First-principles data

compound & case & functional & remark & log10 of the desorption rate constant in s⁻¹ at 200 °C & log10 of the desorption rate constant in s⁻¹ at 300 °C & log10 of the desorption rate constant in s⁻¹ at 400 °C \\
\hline
AlH(CH$_3$)I adsorbed on Al/Cu-terminated η2-CuAl(001) (axes b < c < a) & - & detailed balance with unit sticking on RPBE//rev-vdW-DF2 & the same calculation in rev-vdW-DF2 missed its lab check on binding energies & 3.2 & 5.7 & 7.4 \\
AlH2(acac) adsorbed on Al/Cu-terminated θ-CuAl2(101) & acac: acetylacetonate & detailed balance with unit sticking on rev-vdW-DF2 & this method missed its lab check on binding energies & 3.6 & 6.4 & 8.3 \\
Si(CH$_3$)$_3$(OH)(ads) on W(110) & - & detailed balance with unit sticking on rev-vdW-DF2 & this method missed its lab check on binding energies & 6.2 & 8.0 & 9.3 \\
CF$_3$CHO(ads) on Rh(100) & - & detailed balance with unit sticking on rev-vdW-DF2 & this method missed its lab check on binding energies & 2.3 & 5.1 & 7.0 \\
CO$_2$ adsorbate on Ni$_2$Al$_3$(10-11), Al-terminated & - & detailed balance with unit sticking on RPBE//rev-vdW-DF2 & the same calculation in rev-vdW-DF2 missed its lab check on binding energies & 4.1 & 6.3 & 7.8 \\
HMe-amd adsorbed on Al-terminated NiAl(100) & HMe-amd: N,N'-dimethylacetamidine & detailed balance with unit sticking on optB88-vdW//rev-vdW-DF2 & the same calculation in rev-vdW-DF2 missed its lab check on binding energies & -14.1 & -8.1 & -4.0 \\
Al(C$_2$H$_5$)$_2$F adsorbed on Al-terminated D023-ZrAl$_3$(110) & - & detailed balance with unit sticking on rev-vdW-DF2 & this method missed its lab check on binding energies; some starts fell apart, so it may be short-lived & 1.0 & 4.0 & 6.1 \\
SiCl$_3$N(CH$_3$)$_2$ adsorbed on the Si-terminated HfSi(210) surface (b < c < a) & - & detailed balance with unit sticking on optB88-vdW//rev-vdW-DF2 & the same calculation in rev-vdW-DF2 missed its lab check on binding energies & 8.3 & 10.0 & 11.2 \\